Formula  Space group  Functional  Result
Er(SeO3)Cl  No. 62  r2SCAN  elastic constant (C44) 22.6 GPa; elastic constant (C55) 41.6 GPa; elastic constant (C66) 6.9 GPa
FeNi4Cu3  No. 139  r2SCAN  field gradient Vzz (Fe) -2.31 ×10²¹ V/m²; field gradient's asymmetry (Fe) 0.00; field gradient Vzz (Ni) -0.68 ×10²¹ V/m²; field gradient's asymmetry (Ni) 0.59; quadrupole coupling size (Ni) 2.68 MHz; highest NQR line (Ni) 1.41 MHz
TlCeHgSe3  No. 63  r2SCAN+rVV10  formation energy -1.12 eV per atom
La3Ru2B2N3  No. 139  r2SCAN  nearest neighbours (B–N) 1.47 Å; nearest neighbours (Ru–B) 2.26 Å; nearest neighbours (La–N) 2.53 Å
CaLaY14  No. 38  r2SCAN  magnetic moment 0.07 μB per atom
BaSrCu3CmO7  Pmm2  r2SCAN  nearest neighbours (Cu–O) 1.83 Å; nearest neighbours (Cm–O) 2.41 Å; nearest neighbours (Sr–O) 2.72 Å; nearest neighbours (Ba–O) 2.73 Å
Ta4Mo3Fe  Pmmm  r2SCAN  shear modulus 96.2 GPa; Young's modulus 253 GPa; Poisson ratio 0.31; density 13.7 g/cm³; hydrostatic bulk modulus 227 GPa; universal anisotropy index 0.29
MgMo4Rh5  P4/mmm  r2SCAN  electrons per atom (filled shells, Mo 4d) 5.1; band centre from the Fermi level (filled shells, Mo 4d) -2.78 eV; electrons per atom (filled shells, Rh 4d) 8.2; band centre from the Fermi level (filled shells, Rh 4d) -3.01 eV